Calculated properties

the aqueous conversion of [Ni(C6H5O7)(H2O)3]⁻ (octahedral, triplet, ligand bound by 1 alcohol OH and 2 carboxyl O, protonated at coordinated alcohol O) to [Ni(C6H5O7)(H2O)4]⁻ (octahedral, triplet, ligand bound by 1 alcohol OH and 1 carboxyl O, protonated at coordinated alcohol O) (balanced by liquid water; ligand, in any protonation state: citrate) was studied in PBE0-D3(BJ)/SMD//B3LYP-D4 with no outer waters (remark: not checked against measurements), where its standard Gibbs energy change at 25 °C equals 28.0 kJ/mol.
Within r²SCAN+rVV10, a gain peak (mostly the N-H stretch of hydrogen-bonded NH bonded to Al and Hf) in the infrared difference spectrum (after less before, reacting groups only, field normal to the surface, 20 cm-1 line width) of the step N-H* + HfCl4 → N-HfCl3* + HCl on AlN(10-10) fully covered with Al–NH2 and N–H groups (one adsorbate per top-layer Al or N) (supercell cross-section 0.9 nm²) (remark: not checked against measurements; noisy force constants; the product may have lower forms) is found to have an infrared intensity gained (per cell, as that of one line of the same height) of 13 km/mol.
gaseous ReBr2⁻ (quintet, anion of: rhenium dibromide) was studied in ωB97X-D3(BJ), where its Hirshfeld charge on the Re atom equals -0.21 e, its Hirshfeld charge on each Br atom equals -0.39 e, its Hirshfeld spin population on the Re atom equals 3.69 and its Hirshfeld spin population on each Br atom equals 0.15.
Within PBE0-D3(BJ)/SMD//B3LYP-D4, the Si–O bond-breaking reaction of water with Si(OSiH3)(OH)2-OSiH3 (a cluster mimicking SiO2) promoted by F⁻(aq) (3 additional explicit water molecules, 1 M etchant, associative mechanism) (remark: this method missed its lab check) is found to have a Gibbs energy of the third intermediate relative to the separated reactants (adduct, 25 °C) of 69.1 kJ/mol, a Gibbs energy of the fourth transition state relative to the separated reactants (Si-O breaks, 25 °C) of 73.7 kJ/mol and a Gibbs energy of the product complex relative to the separated reactants (25 °C) of 13.5 kJ/mol.
The reaction Zr* + 4 F* + 2 CH4(g) → Zr vacancy + ZrF2(CH3)2(g) + 2 HF(g) at a top Zr atom (originally bonded to 6 F) on (-111) face of β-ZrF4 (1.80 nm^2 surface supercell) was studied in RPBE//r²SCAN+rVV10 (remark: r2SCAN+rVV10 missed its lab check on which materials etch), where its overall reaction energy per atom removed equals 5.27 eV.
Arsenic on the zirconium site in monoclinic ZrO2 was studied in hybrid DFT (HSE06), where its distance from the As atom to its nearest neighbour, O (charge +1) equals 1.75 Å, its displacement of the As atom from the lattice site (charge +1) equals 0.24 Å, its distance from the As atom to its nearest neighbour, O (charge -1) equals 1.82 Å and its displacement of the As atom from the lattice site (charge -1) equals 0.42 Å.
Within B3LYP-D4/C-PCM with no outer waters, aqueous [RuI(H2O)5]²⁺ (octahedral, doublet) is found to have a O-H bond length of the most positive H of 0.974 Å, a zero-point energy of 339.8 kJ/mol and a coordination number of Ru of 6.
Within DFT (r2SCAN), an O atom (bonded to 2 In and 1 Ga at 1.86 to 2.22 Å) in amorphous oxide of In and Ga in the atomic ratio 1:1 (pristine, quenched model 2) (remark: such values missed their lab check; a learned potential made the glass) is found to have a quadrupole coupling C_Q of ¹⁷O of 5.22 MHz and a field-gradient asymmetry η of 0.12.
Within scalar-relativistic r²SCAN, the isolated neutral Lu–Au diatomic system (putative electronic ground state) is found to have a highest occupied orbital energy (0.45 Å apart) of -3.35 eV, a highest occupied orbital energy (0.5 Å apart) of -4.02 eV, a highest occupied orbital energy (0.6 Å apart) of -3.07 eV, a highest occupied orbital energy (0.7 Å apart) of -3.04 eV, a highest occupied orbital energy (0.8 Å apart) of -3.96 eV and a highest occupied orbital energy (0.9 Å apart) of -4.33 eV.
The etch reaction SnO2(s) + 4 Hhfac(g) → Sn(hfac)4(g) + 2 H2O(g) of solid SnO2 (space group P42/mnm) was studied in RPBE//r²SCAN+rVV10 (remark: only r2SCAN+rVV10 has a lab check's verdict), where its overall reaction energy per atom removed equals 1.14 eV.
Within ωB97X-D3(BJ), gaseous MoF5(SMe) (name: pentafluoro(methanethiolato)molybdenum) is found to have a Hirshfeld charge on the Mo atom of 1.00 e, a least positive Hirshfeld charge on one F atom of -0.23 e, a most positive Hirshfeld charge on one F atom of -0.19 e and a Hirshfeld charge on the methanethiolato ligand of 0.06 e.
Within transition-state theory on optB88-vdW//r²SCAN+rVV10 (no better than guessing on published processes), the initial uptake of tricarbonyl(trimethylenemethane)ruthenium after the inhibitor acetylacetone (enol) (100 Pa; a full layer wherever it stays) on clean Mo(110) surface versus an a-SiO2 surface with 4.1 OH groups per nm² (under 10 Pa of precursor) (remark: r2SCAN+rVV10 missed its lab check on sticking probabilities; first steps on ideal surfaces, not a film's selectivity; one patch of a glass that a learned potential made; the limits are for a further step that takes 1 s or no time; the reference surface relaxed to a lower form; the slab has a lower form; this approach missed its lab check on selectivity; uptake on Mo(110) may be too high) is found to have a lower limit of log10 of the uptake rate on Mo(110) over that on SiO2 (250 °C) of -22.6, a lower limit of log10 of the uptake rate on Mo(110) over that on SiO2 (350 °C) of -19.2, a upper limit of log10 of the uptake rate on Mo(110) over that on SiO2 (250 °C) of -20.4 and a upper limit of log10 of the uptake rate on Mo(110) over that on SiO2 (350 °C) of -15.3.